DFT results

a regular Al-O bond near the interface of Al2O3 on Ge(001), 0.9 Å into the amorphous Al2O3 from interface 1, the upper (001) face of Ge against Al2O3, total charge 0, reaction: Al-O + HF → Al-F + H-O | HISS (remark: one path at one site in one model; not checked against measurements) | initial-state energy relative to the isolated neutral site and gas-phase HF: -0.30 eV
a regular Si-O bond near the interface of amorphous La2O3 on amorphous SiO2, 2.7 Å into the amorphous SiO2 from interface 1, total charge 0, reaction: among the atoms of Si-O + HF, a step that breaks La-F, La-O, La-O, La-O, La-F, O-Si and O-H and forms La-O, La-O, La-O, La-O, La-H, O-H and Si-F | r2SCAN (remark: one path at one site in one model; may include a change elsewhere in the stack; not checked against measurements) | initial-state energy relative to the isolated neutral site and gas-phase HF: -1.49 eV | final-state energy relative to the isolated neutral site and gas-phase HF: -0.94 eV
an O vacancy near the interface of GeO2 on Ge(001), 5.1 Å into the amorphous GeO2 from interface 2, total charge 0, reaction: Ge-Ge + HF → Ge-F + H-Ge | r2SCAN (remark: one path at one site in one model; may include a change elsewhere in the stack; not checked against measurements) | initial-state energy relative to the isolated neutral site and gas-phase HF: -0.52 eV | relative energy of the transition state (zero: separated neutral site and HF gas molecule): 0.70 eV | final-state energy relative to the isolated neutral site and gas-phase HF: -1.35 eV
regular hafnium–oxygen bond near the interface of amorphous HfO2 on monolayer MoS2, 2.1 Å into the amorphous HfO2 from interface 1, total charge 0, reaction: Hf-O + HF → Hf-F + H-O | RPBE (remark: one path at one site in one model; the start was held apart, and is no minimum; not checked against measurements) | initial-state energy relative to the isolated neutral site and gas-phase HF: 1.15 eV
intact Si–N bond close to the Si3N4/polar-face Al0.25Ga0.75N interface, 1.1 Å into the amorphous Si3N4 from interface 2, the N face, (000-1), of Al0.25Ga0.75N against Si3N4, total charge 0, reaction: Si-N + HF → Si-F + H-N | r2SCAN (remark: one path at one site in one model; the bonds that change differ from those named; may include a change elsewhere in the stack; not checked against measurements) | initial-state energy relative to the isolated neutral site and gas-phase HF: -0.50 eV | relative energy of the transition state (zero: separated neutral site and HF gas molecule): 2.63 eV | final-state energy relative to the isolated neutral site and gas-phase HF: -0.85 eV